Relaxed structures from a DFT study of the reaction MoO2I2* → MoOI2* + O* on Mo(110) precovered with 3.6 C2H5 per nm²

They can include metastable forms and reference structures, such as a clean host or a free molecule. Learned potentials proposed many of the starting structures, and made any amorphous part.

A slab (C8H20Mo64), relaxed in rev-vdW-DF2 with the first 32 atoms held:
92
Lattice="10.9074 0 0 -3.6358 10.2836 0 0 0 25" pbc="T T F"
Mo 0 0 6
Mo 2.727 0 6
Mo 5.454 0 6
Mo 8.181 0 6
Mo -0.909 2.571 6
Mo 1.818 2.571 6
Mo 4.545 2.571 6
Mo 7.272 2.571 6
Mo -1.818 5.142 6
Mo 0.909 5.142 6
Mo 3.636 5.142 6
Mo 6.363 5.142 6
Mo -2.727 7.713 6
Mo 0 7.713 6
Mo 2.727 7.713 6
Mo 5.454 7.713 6
Mo 0.909 1.285 8.226
Mo 3.636 1.285 8.226
Mo 6.363 1.285 8.226
Mo 9.089 1.285 8.226
Mo 0 3.856 8.226
Mo 2.727 3.856 8.226
Mo 5.454 3.856 8.226
Mo 8.181 3.856 8.226
Mo -0.909 6.427 8.226
Mo 1.818 6.427 8.226
Mo 4.545 6.427 8.226
Mo 7.272 6.427 8.226
Mo -1.818 8.998 8.226
Mo 0.909 8.998 8.226
Mo 3.636 8.998 8.226
Mo 6.363 8.998 8.226
Mo -0.901 2.561 10.445
Mo -0.002 7.712 10.44
Mo 5.479 7.724 10.436
Mo 0.009 -0.001 10.47
Mo 5.448 0.008 10.457
Mo 8.185 0.005 10.46
Mo 1.804 2.578 10.477
Mo 4.531 2.558 10.466
Mo 7.266 2.575 10.458
Mo -1.81 5.138 10.486
Mo 0.887 5.142 10.475
Mo 3.637 5.138 10.463
Mo 6.355 5.144 10.462
Mo -2.715 7.715 10.476
Mo 2.718 7.711 10.454
Mo -0.902 10.277 10.478
Mo 6.36 1.222 12.634
Mo 0.87 1.261 12.554
Mo 9.073 1.25 12.611
Mo 8.213 3.75 12.577
Mo 2.761 3.915 12.566
Mo -0.881 6.415 12.643
Mo 4.495 6.446 12.612
Mo 7.171 6.419 12.64
Mo 1.847 6.502 12.632
Mo -1.833 8.957 12.603
Mo 0.925 9.019 12.618
Mo 3.705 8.988 12.564
Mo 6.37 8.965 12.626
Mo 3.632 1.292 12.694
Mo 5.507 3.847 12.667
Mo -0.048 3.909 12.767
C 6.975 4.596 14.337
C 4.809 0.395 14.405
H 0.699 3.258 14.517
C 3.046 5.879 14.472
H 2.963 1.688 14.619
H 4.875 3.738 14.624
H 7.172 5.676 14.642
H 4.182 6.031 14.554
H 5.839 0.754 14.712
H 7.902 4.033 14.658
H 2.967 4.776 14.709
C -0.593 5.15 14.675
H 1.198 9.57 14.659
H -0.112 6.13 14.882
H -1.596 5.186 15.107
C 3.73 1.077 15.234
C 5.829 4.047 15.186
C 0.207 4.008 15.269
H 2.838 7.716 15.618
H 6.139 3.137 15.72
C 2.543 6.66 15.706
H 3.099 0.349 15.764
H 1.085 4.329 15.848
H 1.45 6.638 15.818
H 4.133 1.817 15.941
H -0.421 3.344 15.879
H 5.454 4.793 15.904
H 2.978 6.261 16.641
